Simulation summary

* N_O with added H near the a-Al$_{2}$O$_{3}$/a-In$_{3}$GaZn$_{2}$O$_{8}$ interface, 6.9 Å deep in a-In$_{3}$GaZn$_{2}$O$_{8}$, measured from interface 1: HISS (remark: one site in one model; includes a wider rearrangement of the stack; an unsure charge correction; its depth differs with its charge; not checked against measurements) H binding energy at fixed charge state q = +5 (free-atom reference, positive = bound) 4.19 eV, H binding energy with E$_{F}$ at the valence band edge of a-In$_{3}$GaZn$_{2}$O$_{8}$ (free-atom reference, positive = bound) 6.17 eV, binding energy of H relative to a free H atom (positive if bound), Fermi level at midgap of amorphous In$_{3}$GaZn$_{2}$O$_{8}$ 4.57 eV
* aqueous reaction of water with the ScN model cluster Sc(OH)F(H$_{2}$O)-NHSc(OH)$_{2}$(H$_{2}$O) that breaks the Sc–N bond, +3 explicit H2O, pure H2O, hydrolysis: ωB97M-V/SMD//B3LYP-D4 (remark: this method missed its lab check; includes the metal's uptake of water; the metal may hold too few waters; forms with a further bridge, which can be much lower, were left out) electronic energy of the reactant complex relative to the isolated reactants -135.5 kJ/mol, electronic energy of the transition state relative to the separated reactants (Sc-N breaks and H transfer) -92.5 kJ/mol, electronic energy of the product complex relative to the isolated reactants -192.6 kJ/mol